Q: What does GFN1-xTB (tight binding) give for ZrTi3O8 (Cm) (-3% biaxial strain parallel to (100), zero out-of-plane strain) (remark: doubtful)?
A: The electron effective mass is 2.68 mₑ.

Experimentally, unstrained SiC (α, wurtzite, P63mc) has an electron mass of 0.6 m_e.
Q: What does PBE give for 8H-SiC (uniaxial [1-100] strain of +1.6%, laterally clamped)?
A: The electron effective mass is 0.39 mₑ.

Task: estimate the PBE result for WMoTe4 (Pmmn) (uniaxial strain ε = +0.75% along [001]) (remark: doubtful).
Answer: electron effective mass 0.57 mₑ

Task: estimate the r2SCAN result for Ga5AlSb6 (P3m1) (at 6 GPa) (remark: doubtful).
Answer: electron effective mass 0.12 mₑ

Task: estimate the PBEsol result for a sheet of Sn4S2SeTe (remark: doubtful).
Answer: electron effective mass 0.13 mₑ

Measurements on unstrained SnSe2 (trigonal, P-3m1) find an electron mass of 2.9 m_e (density-of-states).
Task: estimate the LDA result for 1T-SnSe2 (under +1.8% shear between [1-100] and [0001]) (remark: doubtful).
Answer: electron effective mass 0.29 mₑ

As measured, SiO2 (amorphous) has an electron mass of 0.5 m_e (film, tunnelling effective mass, thermally grown thin oxide, Fowler-Nordheim tunnelling).
Task: estimate the optB88-vdW result for high quartz (SiO2) (+2% equibiaxial strain in (0001)).
Answer: electron effective mass 0.52 mₑ

Q: What does PBEsol+U give for ScZnInO4 (R3m)?
A: The electron effective mass is 0.34 mₑ.